compound & system & functional & remark & result \\
\hline
amorphous form of HfOF2 & ligand transfer F* + Al(CH3)3 → CH3* + AlF(CH3)2, which hands CH3 to a top Hf atom (originally bonded to 6 F), periodic surface cell, 1.39 nm² in area & ωB97M-V//r2SCAN+rVV10 & r2SCAN+rVV10 missed its lab check on barriers; a higher saddle may lie on the way; a more strongly bound state lies off this path; one site of one small amorphous model; the barrier may be largely the molecule's release from another site & overall barrier including desorption (largest rise from any state to a later one) 2.00 eV \\
hydroxylated bixbyite In2O3(111), with 3.4 bridging OH per nm² & reaction O-H* + InMe2(dmp) → O-InMe2* + NMe2Pr (first ligand exchange; dmp = 3-dimethylaminopropyl), 1.78 nm² cell & r2SCAN+rVV10 & this method missed its lab check on barriers; a higher saddle may lie on the way; the path ends above the lowest product, and the step's own rise may be far lower & overall energy barrier including desorption (largest rise from any state to a later one) 0.84 eV \\
B diffusing outward at the Mo(100) surface & B_sub → B_ads at 1.3 atoms nm⁻², minimum-energy sites, subsurface site taken within the first 2.15 Å & RPBE on rescaled rev-vdW-DF2 geometries & not checked against measurements; a host atom moved far off its site; metastable, as a structure with a displaced host atom lies lower; the saddle leads to a state with a displaced host atom & E_a (overall, without ZPE) 0.53 eV \\
α-cristobalite SiO2(101) slab with 4.9 single Si–OH groups per square nanometer of surface & reaction O-SiH2(NEt2)* + OH → O-SiH2(NEtCHMe)* + H2O (hydrogen abstraction by a radical; following O-H* + SiH2(NEt2)2 → O-SiH2(NEt2)* + HNEt2; the grafted Si is bonded to one O of the surface), simulation box cross-sectional area: 1.63 nm2 & rev-vdW-DF2//r2SCAN+rVV10 & not checked against measurements; no saddle was found & overall energy barrier including desorption (largest rise from any state to a subsequent one) 0.24 eV \\
inward diffusion of S at the Si-terminated Mo3Si(110) surface & 1.5 S atoms/nm², from its most stable site up to 2.15 Å deep to that 2.15 to 4.3 Å deep & RPBE on rescaled rev-vdW-DF2 geometries & not checked against measurements; a host atom moved far off its site; metastable, as a structure with a displaced host atom lies lower & E_a (overall, without ZPE) 2.51 eV \\
inward diffusion of O at the Mo/Si-terminated tetragonal MoSi2(110) surface & 1.9 O atoms/nm², from its most stable site up to 2.15 Å deep to that 2.15 to 4.3 Å deep & rev-vdW-DF2 & not checked against measurements; a host atom moved far off its site & E_a (overall, without ZPE) 2.45 eV; shift in activation energy due to zero-point vibrations -0.01 eV; attempt frequency ν_0 (T = 300 °C) 4.3e+12 s⁻¹ \\
InF3(01-12) slab & ligand transfer F* + AlCl3 → Cl* + AlFCl2, which hands Cl to a top In atom (originally bonded to 6 F), periodic surface cell, 1.17 nm² in area & ωB97M-V//r2SCAN+rVV10 & r2SCAN+rVV10 missed its lab check on barriers; a higher saddle may lie on the way; a lower path may exist; a more strongly bound state lies off this path & overall barrier including desorption (largest rise from any state to a later one) 1.86 eV \\
Si(111) surface with each topmost Si atom bonded to one H atom & etch step (*Si)Ge(OH)3 + H(g) → *Si• + GeH(OH)3(g) (H• breaking the last Ge-Si back bond, from the Ge side), simulation box with 1.15 nm² in-plane area & HSE06-D3(BJ)//r2SCAN+rVV10 with a ωB97M-V cluster correction & r2SCAN+rVV10 missed its lab check on barriers; for an etchant aimed at that atom, though a free one may go elsewhere; no saddle was found; semilocal DFT tends to lower or remove radicals' barriers & overall energy barrier (largest increase from any state to a subsequent one, including desorption) 0.35 eV \\
hexagonal wurtzite ZnO(0001) surface hydroxylated with 5.6 bridge-bonded OH per nm² & reaction O-H* + ZrCp(NMe2)3 → O-Zr(C5H5)(NMe2)2* + HNMe2 (first ligand exchange), slab model with a 1.08 nm² lateral cell & RPBE//r2SCAN+rVV10 & r2SCAN+rVV10 missed its lab check on barriers; other bonds change too; the path ends above the lowest product, and the step's own rise may be far lower; the polar slab has an unscreened field & overall energy barrier including desorption (largest rise from any state to a later one) 0.84 eV \\
bare TiO2 anatase (101) & etch step *Ti + *OH + HCl(g) → *Ti-Cl + H2O(g) (HCl turning OH into H2O; once the site has reacted with 1 HCl), periodic surface cell, 1.16 nm² in area & ωB97M-V//r2SCAN+rVV10 & not checked against measurements; a higher saddle may lie on the way; the barrier may be largely the molecule's release from another site & overall barrier including desorption (largest rise from any state to a later one) 0.73 eV \\
fluorinated (-111) surface of monoclinic ZrO2 with 18.0 F atoms per nm² & ligand transfer F* + NbCl5 → Cl* + NbFCl4, which hands Cl to a top Zr atom (originally bonded to 5 F and 3 O), periodic surface cell, 1.33 nm² in area & ωB97M-V//r2SCAN+rVV10 & r2SCAN+rVV10 missed its lab check on barriers; a higher saddle may lie on the way; other bonds change too; the product has a lower form; the starting site has a lower form; the surface is metastable, as it has a lower form & overall barrier including desorption (largest rise from any state to a later one) 1.78 eV \\
outward diffusion of F at the Al/Rh-terminated RhAl(110) surface & the most weakly bound atom of an adsorbed layer of 10.6 F atoms/nm² (8 per cell), with the others left on the surface, from its most stable site 2.15 to 4.3 Å deep to that on the surface & rev-vdW-DF2 & not checked against measurements; the layer reconstructs the surface, and other reconstructions may be lower; metastable, as a structure with a displaced host atom lies over 1 eV lower & E_a (overall, without ZPE) 0.21 eV; shift in activation energy due to zero-point vibrations -0.01 eV; attempt frequency ν_0 (T = 300 °C) 3.9e+12 s⁻¹ \\
C penetration into C49-TiSi2 through its Si-terminated (021) surface & axes a < c < b, 1.2 C atoms/nm², from its most stable site on the surface to that up to 2.37 Å deep & r2SCAN+rVV10 on rescaled rev-vdW-DF2 geometries & not checked against measurements; the real surface would probably be partly covered by its own adatoms & E_a (overall, without ZPE) 1.79 eV \\
Ta(110) with 3.3 F per nm² on its terrace & etch step *TaF + *F → TaF2(g) (the Ta is an adatom, and takes F from the terrace), 1.23 nm² cell & RPBE//r2SCAN+rVV10 & not checked against measurements; a higher saddle may lie on the way; its electronic state is in doubt; the open-shell product is less sure & overall barrier including desorption (largest rise from any state to a later one) 3.64 eV \\
CuCl(110) slab & ligand transfer Cl* + Zn(CH3)2 → CH3* + ZnCl(CH3), which hands CH3 to a top Cu atom (originally bonded to 3 Cl), periodic surface cell, 1.60 nm² in area & r2SCAN+rVV10 & this method missed its lab check on barriers; a lower path may exist; the product has a lower form; the whole slab distorted, so it may not be the real surface & overall barrier including desorption (largest rise from any state to a later one) 1.75 eV \\
Ru(0001) with a terrace I coverage of 1.0 nm⁻² & etch step *RuI + *I → RuI2(g) (the Ru is an adatom, and takes I from the terrace), periodic surface cell, 1.01 nm² in area & r2SCAN+rVV10 & not checked against measurements; the initial surface has a lower form; the open-shell product is less sure & overall barrier including desorption (largest rise from any state to a later one) 6.21 eV \\
inward diffusion of B at the Ni-terminated δ-Ni2Si(100) surface & b<a<c axes, B at 1.9 atoms per nm², from the minimum-energy site in the 0–2.15 Å depth range to the minimum-energy site in the 2.15–4.3 Å depth range & BEEF-vdW on rescaled rev-vdW-DF2 geometries & not checked against measurements; a whole plane shifted sideways, so it may depend on the slab's size & E_a (overall, without ZPE) 2.05 eV \\
β-phase Si3N4(0001) at coverages of 6.0 NH2 nm⁻² and 6.0 NH nm⁻² & reaction N-SiH2(NHtBu)* + H → N-SiH2* + tBuNH2 (ligand's removal by a hydrogen atom; following N-H* + SiH2(NHtBu)2 → N-SiH2(NHtBu)* + tBuNH2; the grafted Si is bonded to one NH of the surface), simulation box cross-sectional area: 1.50 nm2 & rev-vdW-DF2//r2SCAN+rVV10 & not checked against measurements; includes a rearrangement after desorption; the saddle covers only part of the step & overall energy barrier including desorption (largest rise from any state to a subsequent one) 0.26 eV \\
inward diffusion of F at the Al-terminated θ-CuAl2(001) surface & 1.4 F atoms/nm², from its most stable site on the surface to that up to 2.15 Å deep & rev-vdW-DF2 & not checked against measurements; not fully relaxed & E_a (overall, without ZPE) 2.14 eV; shift in activation energy due to zero-point vibrations -0.02 eV; attempt frequency ν_0 (T = 300 °C) 2.4e+12 s⁻¹ \\
ZnF2(110) with a single ZnF2 unit added & ligand transfer F* + AlCl(CH3)2 → CH3* + AlFCl(CH3), which hands CH3 to the added Zn atom (originally bonded to 5 F), periodic surface cell, 1.65 nm² in area & ωB97M-V//r2SCAN+rVV10 & r2SCAN+rVV10 missed its lab check on barriers; a higher saddle may lie on the way; a more strongly bound state lies off this path; a surface atom is also pulled from its site & overall barrier including desorption (largest rise from any state to a later one) 2.04 eV \\
CaF2(111) slab & ligand transfer F* + BCl3 → Cl* + BFCl2, which hands Cl to a top Ca atom (originally bonded to 7 F), periodic surface cell, 1.52 nm² in area & r2SCAN+rVV10 & this method missed its lab check on barriers; a lower path may exist; a more strongly bound state lies off this path; the saddle may be that of another motion & overall barrier including desorption (largest rise from any state to a later one) 0.56 eV \\
β-ZrF4(100) with one extra ZrF4 unit & ligand transfer F* + AlCl(CH3)2 → CH3* + AlFCl(CH3), which hands CH3 to the added Zr atom (originally bonded to 6 F), periodic surface cell, 1.54 nm² in area & ωB97M-V//r2SCAN+rVV10 & r2SCAN+rVV10 missed its lab check on barriers; a higher saddle may lie on the way; a lower path may exist; a surface atom is also pulled from its site; the product has a lower form & overall barrier including desorption (largest rise from any state to a later one) 3.09 eV \\
GaN(0001):F (3 F per 4 top Ga) & ligand transfer F* + Hacac → acac* + HF, which hands acac to a top Ga atom (originally bonded to 3 N and 3 F), periodic surface cell, 1.40 nm² in area & ωB97M-V//r2SCAN+rVV10 & r2SCAN+rVV10 missed its lab check on barriers; a higher saddle may lie on the way; a more strongly bound state lies off this path; other bonds change too; the barrier may be largely the molecule's release from another site; the polar slab has an unscreened field & overall barrier including desorption (largest rise from any state to a later one) 1.26 eV \\
SnF4(001) slab & ligand transfer F* + Ga(CH3)3 → CH3* + GaF(CH3)2, which hands CH3 to a top Sn atom (originally bonded to 6 F), periodic surface cell, 1.65 nm² in area & HSE06-D3(BJ)//r2SCAN+rVV10 & r2SCAN+rVV10 missed its lab check on barriers; a more strongly bound state lies off this path & overall barrier including desorption (largest rise from any state to a later one) 0.88 eV \\